First-principles data

| Crystal | Space group | System | Method | Remark | Result |
|---|---|---|---|---|---|
| B19 RhMo | - | biaxially strained by +2% in the (100) plane | r²SCAN | - | d_max from Mo to its first coordination shell 2.847 Å; strain component in the direction normal to (100) -1.344 % |
| ZnAu5Ag4 | No. 10 | - | r²SCAN | - | crystal density 14.41 g/cm3; mean nearest-neighbor separation 2.798 Å; a 7.148 Å; lattice parameter b 2.898 Å; c-axis lattice parameter 8.460 Å; conventional unit-cell parameter β 103.0 deg |
| Ni5Ge | No. 65 | - | PET-OMat-S (machine-learned potential) | - | Voigt–Reuss–Hill shear modulus 70.40 GPa; isotropic Young's modulus in the Voigt–Reuss–Hill (VRH) scheme 188.0 GPa; νH 0.336; aggregate compressional wave velocity VP 5.594 km s⁻¹; shear sound speed (polycrystalline) 2.783 km s⁻¹; θD from elastic constants 416.2 K |
| η-Sn4Au | No. 68 | +3.6% [100] uniaxial strain | MS-B86bl | - | theoretical band gap 0.0 eV |
| Ga4Se3S | Cm | +1.5% shear strain between [010] and [100] | SCAN | - | theoretical band gap 1.5 eV |
| PbSn2Mg2Te5 | I4mm | - | M06-SX | - | theoretical band gap 0.9 eV |
| Ga4Y5 | No. 12 | - | LDA | doubtful: it includes the strain energy of another functional's geometry | heat of formation -0.6 eV per atom |
| Ti2TaAl | P4/mmm | - | WC | - | lowest optical phonon frequency at Γ (imaginary shown as negative) 176.1 cm^-1 |
| Ti2LaNaO6 | No. 123 | - | mBJ | - | theoretical band gap 3.1 eV |
| Sn3Al3Rh4Ir2 | No. 47 | - | GGA-PBEsol | - | θD from elastic constants 240.8 K |
| SnAg2Ni5 | No. 139 | - | optB88-vdW | - | DOS within ~0.2 eV of EF 0.942 states/eV per atom |
| HfSnBr6 | No. 12 | - | rev-vdW-DF2 | doubtful: two programs disagree under rev-vdW-DF2 | volume per atom 33 Å³ per atom |
| CoRu4Hf5 | No. 123 | - | MACE-MPA-0 (machine-learned potential) | without LO-TO splitting | highest-frequency Γ mode without LO–TO splitting 204 cm^-1 |
| AuHgNi10 | No. 12 | +2.25% shear deformation between [010] and [100] | SevenNet-l3i5 (machine-learned potential) | - | energy relative to the unstrained structure 1.725 meV per atom; σ_shear 2.016 GPa |
| ZnPd3 | No. 65 | lattice fixed to that of Pd3Au | GGA-PBEsol | - | shear sound speed (polycrystalline) 2.052 km s⁻¹; θD from elastic constants 277.5 K |
| AlCoNiCu | Pmmm | - | GGA-PBEsol | - | total magnetic moment per atom 0.2 μB/atom |
| Sn3Si4Ge7 | R3m | R3m order with 43% unlike pairs | PET-OMat-S (machine-learned potential) | - | energy relative to the R3m ordering with 29% unlike pairs 0.522 meV per atom |
| C32H22CuN8O4S4 | No. 1 | at 2 GPa | HSE06+D3(BJ) | doubtful: the cell isn't fully relaxed | electron effective mass 2.78 m_0 |
| AlGa3N3P | No. 160 | Cm-type order, 50% pairs of dissimilar atoms | MACE-MPA-0+D3(BJ) (machine-learned potential) | - | energy per atom referenced to the R3m atomic arrangement -0.001 meV per atom |
| Ir5Ca | No. 191 | lattice fixed to that of CaCo5 | LDA | - | DOS within ~0.2 eV of EF 0.994 states/eV per atom |
| Sn3MgSe3Te | No. 25 | - | N12 | - | heat of formation -0.5 eV per atom |
| Mg6Te5Se | No. 12 | -2.4% [010] uniaxial strain | WC | - | hole effective mass (harmonic mean over directions) 0.302 m_0; energy relative to the unstrained structure 3.904 meV per atom; applied uniaxial stress (σ > 0 for tension) -2.073 GPa |
| Co3Cu3Sn2 | Amm2 | - | PET-OMat-S (machine-learned potential) | - | volume per atom 14 Å³ per atom |
| ZrW2S5Te | No. 156 | - | r²SCAN+D3(BJ) | - | heat of formation -1.0 eV per atom |
| NaGaCl3Br | Cm | -3.6% uniaxial strain along [010] | GGA-PBEsol | - | theoretical band gap 3.7 eV |
| SnTa2ZrSe8 | No. 10 | +2% [010] uniaxial strain | rev-vdW-DF2 | - | volume per atom 25 Å³ per atom |
| ScO2 | No. 12 | biaxially strained by -1.2% in the (001) plane | HSE12 | - | volume per atom 10 Å³ per atom |
| RhPtW6 | No. 123 | - | PBEsol+DMFT | - | largest screened d-shell local moment in the paramagnetic phase 0.057 μ_B; max. instantaneous d moment 1.271 μ_B; m*/m_band 1.015 |
| TaNi7 | C2/m | - | r²SCAN | - | volume per atom 11 Å³ per atom |
| PdPtGe2 | No. 31 | biaxially strained by +1.5% in the (001) plane | r²SCAN | - | volume per atom 17 Å³ per atom |
| C12H4Br4O2 | No. 14 | - | r²SCAN0 | - | theoretical minimum direct band gap 2.374 eV |
| Ga2In3AsSb4 | No. 160 | biaxially strained by +0.5% in the (0001) plane | PET-OMAD-S (machine-learned potential) | - | volume per atom 31 Å³ per atom |